Simulation summary

We ran RPBE on r²SCAN geometries on dissolved Au in MoSi2 (space group I4/mmm) (rich limits set by the pure elements or spontaneous vacancies, ignoring other compounds) (remark: the same calculation in r2SCAN missed its lab check; may not be converged with the cell's size; this route is in doubt) and found that its Q (V_Mo mechanism, equilibrium, Mo-rich, from the most stable site) is 10.94 eV, its activation energy for Si-vacancy-mediated diffusion at equilibrium under Mo-rich conditions, referenced to the most stable site is 2.28 eV, its activation energy for Mo-vacancy-mediated diffusion at equilibrium under Si-rich conditions, referenced to the most stable site is 7.64 eV and its Q (V_Si mechanism, equilibrium, Si-rich, from the most stable site) is 3.12 eV.